Simulation summary

Q: What does r2SCAN+rVV10 give for a Pca2_1 Hf0.5Zr0.5O2 (011) slab in vacuum (8 cation layers) (polar axis c, Hf and Zr in alternate planes, with 1 × (O replaced by NH) on each face per 37 Å² cell, faces named by its polarization as cut) (remark: not checked against measurements; the film left that phase as it relaxed, and what it became depends on the search)?
A: The vertical distance from cation layer 7 to cation layer 8, counted from the surface with positive bound charge is 1.173 Å.

Q: What does r2SCAN+rVV10 give for a Pca2_1 HfO2 (110) slab in vacuum (16 cation layers) (bulk polarization along c, pristine surfaces) (remark: not checked against measurements)?
A: The interlayer spacing between cation layers 7 and 8 (numbered from the surface, averaged over both faces) is 1.565 Å and the interlayer spacing between cation layers 8 and 9 (numbered from the surface, averaged over both faces) is 2.048 Å.

Q: What does r2SCAN+rVV10 give for a free-standing (11-20) film of 16 cation layers cut from wurtzite (P63mc) AlN (bare) (remark: not checked against measurements)?
A: The interlayer spacing between cation layers 7 and 8 (numbered from the surface, averaged over both faces) is 1.551 Å and the interlayer spacing between cation layers 8 and 9 (numbered from the surface, averaged over both faces) is 1.552 Å.

Task: estimate the r2SCAN+rVV10 result for a Pca2_1 ZrO2 (001) slab in vacuum (8 cation layers) (P ∥ c, OH⁻(ads) on the P+ face and H⁺(ads) on the P− face, 1 of each per 27 Å² cell) (remark: not checked against measurements).
Answer: vertical distance from cation layer 7 to cation layer 8, counted from the surface with positive bound charge 2.510 Å

Q: What does r2SCAN+rVV10 give for a free-standing rock-salt (Fm-3m) MgO(210) slab with 14 cation layers (clean surface) (remark: not checked against measurements)?
A: The interlayer spacing between cation layers 7 and 8 (numbered from the surface, averaged over both faces) is 0.937 Å.

Task: estimate the r2SCAN+rVV10 result for an unsupported 10-cation-layer slab model of the rutile (P42/mnm) TiO2 (001) surface (ε_∥ = +2% (biaxial), no surface passivation) (remark: not checked against measurements).
Answer: interlayer spacing between cation layers 7 and 8 (numbered from the surface with the higher vacuum level) 1.032 Å, interlayer spacing between cation layers 8 and 9 (numbered from the surface with the higher vacuum level) 2.039 Å and interlayer spacing between cation layers 9 and 10 (numbered from the surface with the higher vacuum level) 0.805 Å